crystal & symmetry & case & functional & remark & result & experimental value \\
\hline
ordered Mg$_{1.5}$Zn$_{0.5}$Au & P$\bar{3}$m1 & - & r2SCAN meta-GGA & - & formation enthalpy -0.46 eV per atom & - \\
Nb1 Ta2 & Fmmm & - & r2SCAN meta-GGA & - & bulk elastic modulus 194 GPa & - \\
ZnIn2SnSb4 & I-42m & - & the study of doping limits (r2SCAN+rVV10, against HSE06's band edges) & - & depth of the n-type pinning level below the bottom of the conduction band -0.02 eV; p-type Fermi level limit above E$_v$ -0.12 eV & - \\
Ge1 Sc2 Te4 & C2/m & - & r2SCAN+rVV10 & - & shear modulus of elasticity 25 GPa; Young's modulus of elasticity 63 GPa & - \\
ordered Mg$_{1.5}$Cd$_{1.5}$Rh & R3m & V$_{\mathrm{Mg}}^{0}$ center & r2SCAN meta-GGA & - & vacancy-induced change in total magnetic moment 0.00 Bohr magnetons & - \\
zinc-blende aluminum monophosphide & - & Si$_{\mathrm{i}}$ center & the study of a defect (r2SCAN, against HSE06's band edges, with one trapped carrier's self-interaction removed) & - & defect formation energy (DFE) with E$_F$ at the center of the band gap, under defect-favoring growth conditions 3.88 eV; interstitial formation energy at mid-gap (elemental reference) 3.88 eV & - \\
Al2 N4 Sr3 & Pnna & - & HSE06 hybrid DFT & - & calculated minimum direct energy gap 3.12 eV & - \\
Bi2 O4 Pd1 & P4/ncc & V$_{\mathrm{O}}^{0}$ center, at the O-rich extreme & r2SCAN meta-GGA & - & E$_f$ 2.82 eV & - \\
Eu3 Tl2 & P4/mbm & - & r2SCAN+rVV10 & - & shear modulus of elasticity 16 GPa; Young's modulus of elasticity 42 GPa & - \\
Be2 S3 Zn1(1 3 2) surface & Fdd2 & - & r2SCAN meta-GGA & - & surface energy σ 0.62 J/m² & - \\
As4 Be1 Si2 Zn1 & I$\bar{4}$ & Ga$_{\mathrm{Si}}$ center & a hydrogen-like model (on r2SCAN's band mass) & a hydrogen-like estimate & E$_A$ − E$_V$ 0.05 eV; min(E$_T$ − E$_V$, E$_C$ − E$_T$) for the deepest defect level 0.05 eV & - \\
Co6 Ge2 Si1(1 0 0) surface & Amm2 & - & r2SCAN meta-GGA & - & E$_{vac}$ − E$_F$ 4.39 eV & - \\
Ir2 Pt1 & P$\bar{3}$m1 & - & r2SCAN+rVV10 & - & formation enthalpy 0.05 eV per atom & - \\
Te1 Zr3(1 1 0) surface & I$\bar{4}$ & - & r2SCAN meta-GGA & - & NH$_3$ adsorption energy ΔE$_{ads}$ in the molecular state from r2SCAN -0.97 eV & - \\
Ca2 O8 Sn3(1 0 0) surface & C2/m & - & the study of adsorption in HSE06 (starting from r2SCAN's structures) & - & adsorption energy E$_{ads}$ of H$_2$O calculated with the HSE06 hybrid functional -0.90 eV & - \\
B2 Ir3 Pr1 & P6/mmm & - & DFT (PBEsol) & 4f moments left out & magnetic moment per atom 0.00 μB per atom & - \\
Bi3 La1 Se6 & P2$_1$/m & - & r2SCAN+rVV10 & with most of the surface rearranged & Wulff-averaged surface energy 0.41 J/m²; fractional area of the dominant set of symmetry-equivalent faces on the Wulff polyhedron 32 %; flatness of the Wulff construction 1.09; crystal elongation from the Wulff construction 1.5; sphericity of the Wulff shape 0.877; 5 nm particle formation energy -0.791 eV per atom & - \\
Bi5 O9 Sr1(0 0 1) surface & P1 & - & r2SCAN+rVV10 & perhaps lowered by a distortion & surface energy σ 0.30 J/m² & - \\
Ag1 Ga3 Mg2(1 0 2) surface & Pmm2 & - & r2SCAN meta-GGA & - & surface energy σ 0.69 J/m² & - \\
orthorhombic SrIrO$_3$(0 1 0) surface & - & slab: large & r2SCAN meta-GGA & - & r2SCAN-calculated adsorption energy E$_{ads}$ for CH$_3$ -0.40 eV & - \\
N40 Si29 Zr1 & Pm & - & r2SCAN meta-GGA & - & magnetic moment per atom 0.00 μB per atom & - \\
γ-Ba$_4$Ta$_2$O$_9$ & P6$_3$/m & - & DD-r2SCANH with spin-orbit coupling & - & calculated band gap 6.82 eV & - \\
niccolite (nickel monoarsenide) & - & (10$\bar{1}$0)-oriented surface, spin-unpolarized & DFT (PBEsol) & - & E$_{vac}$ − E$_F$ 4.83 eV & - \\
La1 O9 Ta3(1 0 0) surface & Pnma & - & r2SCAN meta-GGA & - & surface energy σ 1.25 J/m² & - \\
Ho1 K1 Te2 & R$\bar{3}$m & - & r2SCAN+rVV10 & - & atomic volume 34.7 Å³ per atom & - \\
Hg2CdTe3 & Cc & (010) surface & RPBE & relaxed again to a volume 11% larger than its try's & RPBE adsorption energy of H 1.05 eV & - \\
GeAsSe & Pnna & - & the RPA on parting layers (on PBEsol's orbitals, with r2SCAN+D4's spacing and relaxation) & - & exfoliation energy in the random phase approximation 17.6 meV/Å² & - \\
Si3 Y5 & P6$_3$/mcm & - & r2SCAN+rVV10 & - & density 4.47 g cm⁻³; energy relative to competing phases -53 meV atom⁻¹; cohesive energy (E$_{coh}$) 5.32 eV per atom; density of states at the Fermi level 0.51 per eV per atom & density 4.56 g/cm³ (X-ray) \\
L12 La$_3$In & - & - & r2SCAN meta-GGA & - & formation enthalpy -0.39 eV per atom & - \\
Al1 Ge1 Zr2 & P2$_1$/m & - & r2SCAN meta-GGA & - & density 6.08 g cm⁻³; energy relative to competing phases 24 meV atom⁻¹; cohesive energy (E$_{coh}$) 5.48 eV per atom; density of states at the Fermi level 0.44 per eV per atom & - \\
V20BeSi4C7 & Cmm2 & - & r2SCAN meta-GGA & - & formation enthalpy -0.59 eV per atom & - \\
C4 Ru1 Sc3 & Immm & - & r2SCAN meta-GGA & - & formation enthalpy -0.58 eV per atom & - \\